DFT results

Q: What does r2SCAN+U give for Rb2FeF4 [#139]?
A: The V/N is 17.4 Å³/atom.

Task: estimate the r²SCAN result for Fe3IrP8 [#10].
Answer: V/N 13.3 Å³/atom

Task: estimate the r2SCAN+rVV10 result for AlF3·H2O [#8].
Answer: ΔHf -2.67 eV/atom

Q: What does r²SCAN give for Na3V3O6(BO3)2 [#9]?
A: The magnetic moment is 0.00 μ_B/atom.

Q: What does r²SCAN give for SrSc2ThO6 [#26]?
A: The volumetric mass density is 6.34 g/cc, the formation energy with respect to competing phases is 26 meV per atom and the E_coh is 7.07 eV/atom.

Q: What does HSE06 give for V3BrCl5 [Cm]?
A: The calculated VBM–CBM gap is 3.65 eV.

Q: What does r²SCAN give for RbNa3Th2F12 [P3]?
A: The V/N is 15.0 Å³/atom.

Task: estimate the r²SCAN result for Sr2FeCrAsO3 [P4/nmm].
Answer: V/N 15.3 Å³/atom

Task: estimate the r²SCAN result for CsTlTiO3 [#63].
Answer: calculated minimum vertical gap between the valence and conduction bands 3.64 eV

Task: estimate the r2SCAN+U+rVV10 result for MgCoWCl7 [P2/c] (remark: the magnetic order is undecided).
Answer: maximum magnetic moment on an individual atom 2.67 μB and magnetization 0.00 T

Q: What does r2SCAN+rVV10 give for Na2Ba2OTe2 [#129]?
A: The V/N is 31.3 Å³/atom.

Task: estimate the r²SCAN result for LaRuAgP2 [#129] (without spin polarization).
Answer: volumetric mass density 7.29 g/cc, E_coh 4.91 eV/atom and total density of states (TDOS) at EF 0.38 per eV per atom